clean Si(100)-p(2×2) with buckled dimers, O atom (bonded to H and O, and to Si of the surface) of intact adsorbed H2O2, coverage 0.85 per nm²
functional: r2SCAN ΔSCF on r2SCAN+rVV10 geometries
remark: not checked against measurements; at best metastable, as a reacted form is lower; less sure, as electrons probably drifted into a level that the hole pulls down
shift in oxygen 1s binding energy from that of oxygen bonded to hydrogen and oxygen in H2O2 vapor: -1.29 eV
final-state (screening) part of the O 1s shift (relative to O bonded to H and O in gaseous H2O2): -4.29 eV

the aqueous cleavage of the Si-O bond of Si(OH)3-OCH3 (a cluster model of deposited SiO2) by water, 3 further explicit waters, in pure water, an alternative to the lowest path found, associative path
functional: ωB97M-V/C-PCM//B3LYP-D4
remark: this method missed its lab check
largest free energy barrier at 25 °C measured from the reactants or any preceding minimum: 99.4 kJ mol⁻¹

H on O's site in a stack of monoclinic HfO2(010) between W(110) electrodes, 1.5 Å from the electrode's outer plane at interface 1, at a site bonded to 1 Hf + 2 W, 9.4×10¹³ per cm²
functional: GGA-PBEsol
remark: one site in one model; includes another atom's leaving its site
number of electrons transferred from the defect to the electrode (Bader): 0.44
Bader partial charge of H: -0.52 e

Mo/N-terminated β-Mo2N(001) with adsorbed Mo(NH)I3
functional: r2SCAN+rVV10//rev-vdW-DF2
remark: the same calculation in rev-vdW-DF2 missed its lab check; the program warned about an electronic state; some starts fell apart, so it may be short-lived
formation energy ΔEf with respect to solid molybdenum and gaseous HI, NH3 and H2: -6.56 eV

bare W(110), reaction HfCl4 → HfCl3* + Cl* at a full inhibitor layer of diethyl disulfide (bound by Et2S2 → 2 C2H5S*; 2.7 per nm²), less one molecule per cell,, 1.48 nm² cell
functional: rev-vdW-DF2//r2SCAN+rVV10
remark: not checked against measurements; the inhibitors move aside, over an unknown barrier
reaction energy from the separated reactants to the adsorbed products: -2.18 eV

clean (110) surface of NiAl, O atom (bonded to C; O-C 1.15 Å; one of 2 alike) of intact adsorbed Co(CO)3(NO), coverage 1.08 per nm²
functional: PBEsol ΔSCF on r2SCAN+rVV10 geometries
remark: its lab check passed, but had no case like this
O 1s core-electron binding energy (CEBE) from EF on a scale anchored to one measured line: 532.48 eV

splitting of Bi(OH)3⁺ in vacuum into neutral Bi(OH)2 and the OH cation
functional: ωB97M-V//ωB97X-D3(BJ)
remark: not checked against measurements
fragmentation energy at 0 K: 6.37 eV

the reaction CHCHCCHO* + O* → CHCHCCO* + OH* on Ru(10-15)
functional: optB88-vdW//rev-vdW-DF2
remark: the same calculation in rev-vdW-DF2 missed its lab check
activation barrier with respect to the separately adsorbed reactants: 1.97 eV

amorphous indium zinc oxide with an atomic In:Zn ratio of 2:1, In atom (bonded to 5 O at 2.06 to 2.24 Å), defect-free, quenched sample 2
functional: LAK on r2SCAN geometries
remark: such values missed their lab check, which had only other elements; a learned potential made the glass
C_Q(¹¹⁵In): -80 MHz

freestanding 6-cation-layer (100) slab cleaved from bulk C2/m β-Ga2O3, indexed on a 12.2 × 3.0 × 5.8 Å cell, at -2% biaxial strain, bare
functional: r2SCAN on r2SCAN+rVV10 geometries
remark: not checked against measurements
specific surface energy (mean of both faces, relative to the equally strained crystal): 0.60 J m-2
energy relative to the bulk β (C2/m) phase without strain: 126.8 meV per cation
energy of the equally strained crystal that it was cut from relative to the bulk β (C2/m) phase without strain: 20.6 meV per cation
absolute vacuum-level difference between the two surfaces: 0.00 eV

t-BaTiO3, 180° domain wall, (100) wall plane, at -0.5% biaxial strain across the polar axis
functional: LDA on r2SCAN+rVV10 geometries
remark: not checked against measurements; may not be converged with the cell's length
ΔE‡ for a one-step displacement of the whole domain wall, per wall area: 29.7 mJ/m²

CH3C(C)O(a) → CH3CO(a) + C(a) on the iridium (111) surface
functional: r2SCAN+rVV10//rev-vdW-DF2
remark: the same calculation in rev-vdW-DF2 missed its lab check
ETS − EIS, with the adsorbed reactant as initial state: 0.52 eV

reaction Al(dmap)I* → AlI* + dmap* on Al-terminated θ-CuAl2(001), dmap: 1-dimethylamino-2-propoxide
functional: rev-vdW-DF2
remark: this method puts whole depositions too far uphill
reaction energy E_rxn, non-interacting separate adsorbates: 0.30 eV

polar orthorhombic (Pca21) Hf0.5Zr0.5O2 with Gd on 6.25% of the cation sites and compensating vacancies on 1.56% of the O sites, (111) film at +1% biaxial strain, one quasi-random Hf15Zr15Gd2O63 cell, uniform polarization reversal with the polar and spacer layers swapping roles
functional: r2SCAN+rVV10
remark: not checked against measurements
activation barrier for ferroelectric switching: 40.7 meV per formula unit
ΔE between final and initial polarization states, E_final − E_initial, with dopants kept on their original sites: 15.8 meV per formula unit
Psp (half the switching charge along c): 45.7 μC cm⁻²
spontaneous polarization in the film thickness direction: 26.3 μC cm⁻²

aqueous species Si(SiH3)2(OH)–SiH3, before any attack on the bond shown by the dash
functional: B3LYP-D4/C-PCM
Si–Si distance to the leaving group: 2.355 Å

gas-phase dissociation SiCl2(OMe2)⁺ → SiCl(OMe2)⁺ + Cl
functional: ωB97M-V//ωB97X-D3(BJ)
remark: not checked against measurements
fragmentation energy at 0 K: 2.46 eV

initially bare α-Al2O3(0001), after adsorbing 2.9 HF per nm², 1.37 nm² cell
functional: r2SCAN+rVV10
⟨q_Bader⟩, added F, CN_Al = 1: -0.88 e
average F–Al distance for added F with 1 bonded Al neighbours: 1.649 Å

gas-phase reaction Al(CH3CH(CH3)O)Cl2 → Al(CH3CHO)Cl2 + CH3
functional: PBE0-D3(BJ)
remark: not checked against measurements
molar reaction enthalpy at 298 K: 349.5 kJ mol⁻¹
ΔS_rxn (298 K, 1 bar): 179 J/(mol K)

gaseous TiCl3(OiPr)⁻, doublet, anion of: trichloro(isopropoxo)titanium
functional: ωB97X-D3(BJ)
center-to-ligand d_min(Ti–Cl): 2.308 Å
longest centre–ligand distance r_max(Ti–Cl): 2.329 Å
Ti–O interatomic distance: 1.818 Å
minimum bond angle θ(Cl–Ti–Cl): 107 degrees
largest ∠Cl–Ti–Cl: 110 degrees
minimum Cl-Ti-O angle: 104 degrees

clean Cu(111) compared with amorphous SiO2 with an OH density of 4.1 nm⁻², initial uptake of (cyclopentadienyl)tris(dimethylamido)hafnium after the inhibitor pyridine (100 Pa; a full layer wherever it stays), precursor at 10 Pa
functional: transition-state theory on optB88-vdW//r2SCAN+rVV10 (no better than guessing on published processes)
remark: r2SCAN+rVV10 missed its lab check on sticking probabilities; first steps on ideal surfaces, not a film's selectivity; one patch of a glass that a learned potential made; the slab has a lower form; this approach missed its lab check on selectivity; uptake on Cu(111) is rough
log10 of the uptake selectivity for Cu(111) over SiO2 (ratio of rates) at 150 °C: -0.1
log10 of the uptake selectivity for Cu(111) over SiO2 (ratio of rates) at 250 °C: -0.8
log10 of the uptake selectivity for Cu(111) over SiO2 (ratio of rates) at 350 °C: -1.6

reaction Ir(EtCp)(cod)(g) + SiCl4(g) + 9/2 H2(g) → IrSi(s) + cyclo[C(CHCH3)CHCHCHCH](g) + 2 C2H4(g) + C2H2(g) + 2 CH4(g) + 4 HCl(g), cod: 1,5-cyclooctadiene
functional: r2SCAN+rVV10//rev-vdW-DF2
remark: this method missed its lab check, putting depositions too far uphill
electronic contribution to the reaction energy: 3.91 eV
ΔG at 200 °C with each gas at 1 bar: 0.54 eV
ΔG at 300 °C with each gas at 1 bar: -0.17 eV
ΔG at 400 °C with each gas at 1 bar: -0.87 eV

amorphous In-Ga-Zn-O (In:Ga:Zn = 2:1:3), O atom (bonded to 3 In and 1 Zn; 2.80 Å from the defect) at an O vacancy holding one H (charge +1; as H on metal; the missing O was bonded to 2 In and 1 Zn; nearest metals Zn at 1.8 Å, In at 2.0 Å, In at 2.3 Å, In at 3.3 Å and Zn at 3.5 Å)
functional: r²SCAN
remark: not checked against measurements; a learned potential made the glass; without the cell's charged background, about 0.2 eV higher per unit of positive charge; with the core hole its sign may differ
initial-state O 1s binding energy relative to the average for oxygen in the defect-free film: -0.01 eV
O 1s BE shift (initial state only, same atom, defective minus pristine): 0.18 eV

monoclinic HfZrO4 in Pc, monoclinic, substitutional La impurity at the Hf site, polar orthorhombic phase, Hf and Zr in alternate (001) planes, charge +1, spin 1, about C1 symmetry, nucleus: Hf with 7 O at 2.01 to 2.24 Å, 2.2 Å from the atom with the most spin
functional: HSE
remark: a lower, rearranged state exists; the defect's images may have set the spin's place; the isotropic part lacks core polarization
smallest-magnitude principal value of the ¹⁷⁷Hf hyperfine tensor: -10.7 MHz
¹⁷⁷Hf principal hyperfine coupling constant (middle by magnitude): -11.2 MHz
largest-magnitude principal value of the ¹⁷⁷Hf hyperfine tensor: -12.1 MHz

GaN, substitutional Bi impurity at the Ga site, neutral, 1e20 defects/cm³, averaged over directions
functional: PBEsol (partly with r2SCAN force constants) + T-matrix and Boltzmann transport
remark: the same calculation in r2SCAN missed its lab check
relative decrease in lattice thermal conductivity κL at 300 K: 66 %
Δ(1/κ) at 300 K: 8.5 m K/kW

amorphous Si3N4 with 4.3×10¹⁴ cm⁻² NH2 and 4.3×10¹⁴ cm⁻² NH, 1-hexene adsorbed, 1.16 nm² cell
functional: optB88-vdW//r2SCAN+rVV10
remark: not checked against measurements; one patch of a glass that a learned potential made; the slab has a lower form
adsorption energy for molecular (undissociated) adsorption, negative if favorable: -0.80 eV

a shorted capacitor of tetragonal (P4mm) BaTiO3 (001) between SrO-ended SrIrO3(001) electrodes, 17 cation planes thick, ending in TiO2, cubic perovskite SrIrO3 strained to fit the film, abrupt single-domain model, at the interface that the polarization points away from
functional: r2SCAN+rVV10
remark: not checked against measurements
areal density of Ti(film)–Sr(electrode) contacts: 25.4 per nm²
shortest contact distance between film Ti and electrode Sr atoms: 3.40 Å
⟨d⟩ of Ti(film)–Sr(electrode) contacts: 3.40 Å
areal density of Ba(film)–Sr(electrode) contacts: 6.4 per nm²
shortest contact distance between film Ba and electrode Sr atoms: 3.89 Å
⟨d⟩ of Ba(film)–Sr(electrode) contacts: 3.89 Å

InGaZnO4 (amorphous, quench rate = 270 K/ps), O atom (bonded to 1 Ga and 2 Zn; to 1 Ga and 3 Zn without the defect; 3.12 Å from the defect) at an O vacancy holding one H (charge -1; as H on metal; the missing O was bonded to 2 In and 1 Ga; nearest metals Zn at 1.5 Å, In at 1.9 Å, Zn at 2.1 Å, Zn at 2.6 Å and Ga at 3.0 Å)
functional: HSE06 on r2SCAN geometries
remark: such values missed their lab check; a learned potential made the glass; metals trap two of the electrons, and in HSE06 such forms are almost never as stable as charge +1; includes a lasting rearrangement of the glass; the sign means little, as η is near 1
¹⁷O quadrupolar coupling constant C_Q: 3.83 MHz

electron attachment to an isolated SeH(SiH3) molecule with dissociation into neutral SeH and the SiH3⁻ anion
functional: ωB97M-V//ωB97X-D3(BJ)
remark: not checked against measurements
thermodynamic threshold (T = 0 K): 1.76 eV

cubic Cu in Fm-3m, cubic, free-standing (111) nanofilm (thickness 1.86 nm), 9 atomic layers, with 9 H atoms/nm² adsorbed in an ordered layer on the top face
functional: r²SCAN
relaxed interlayer spacing d_1,2 (layers numbered from the top): 2.090 Å
relaxed interlayer spacing d_2,3 (layers numbered from the top): 2.066 Å
relaxed interlayer spacing d_3,4 (layers numbered from the top): 2.069 Å

clean molybdenum (110) surface, reaction [O]* + Ru(tmm)(CO)3 → [O]Ru(tmm)(CO)2* + CO (Ru(tmm)(CO)3 = tricarbonyl(trimethylenemethane)ruthenium) at a full inhibitor layer of acetic acid (bound by AcOH → C2H3O* + O* + ½ H2; 3.9 per nm²), 1.54 nm² cell
functional: optB88-vdW//r2SCAN+rVV10
remark: not checked against measurements; the top may be a constrained point on the way into the layer
TS energy relative to separated reactants: 0.95 eV

model 4 of a 4H-SiC slab with SiO2-covered polar surfaces, O atom (bonded to 2 Si at 1.63 to 1.64 Å with an angle of 133°; 5.0 Å into the amorphous SiO2 from the interface at the Si face (0001) of 4H-SiC) in a stack
functional: r2SCAN ΔSCF on HSE06 geometries
remark: atoms' shifts narrowly missed their lab check; one small model of the interface
O 1s core-level shift with respect to the mean binding energy in the a-SiO2 interior: -0.10 eV

gas-phase reaction AsH2(NiPr2) → AsH2(NHiPr) + propene
functional: transition-state theory on PBE0-D3(BJ)
remark: not checked against measurements
decadic logarithm of k∞ in s⁻¹ at a temperature of 200 °C: -15.4
decadic logarithm of k∞ in s⁻¹ at a temperature of 300 °C: -10.3
decadic logarithm of k∞ in s⁻¹ at a temperature of 400 °C: -6.8